When Mg14ZnGa in P-6m2, #187 is calculated with DFT-r2SCAN, the width of the energy range where the principal components of Re ε differ in sign is 0.00 eV and the absorptive part ε_2 of the interband dielectric function averaged from 800 to 2500 nm is 89.
When Rh5Zn6Ga in Immm, #71 is calculated with DFT-r2SCAN, the width of the energy range where the principal components of Re ε differ in sign is 0.00 eV and the absorptive part ε_2 of the interband dielectric function averaged from 800 to 2500 nm is 34.
When Ag4GaAl3 in C2/m is calculated with DFT-r2SCAN, the width of the energy range where the principal components of Re ε differ in sign is 0.00 eV and the absorptive part ε_2 of the interband dielectric function averaged from 800 to 2500 nm is 44.
When SrRh3Sn2 in P6/mmm, #191 is calculated with DFT-r2SCAN, the width of the energy range where the principal components of Re ε differ in sign is 0.00 eV and the absorptive part ε_2 of the interband dielectric function averaged from 800 to 2500 nm is 22.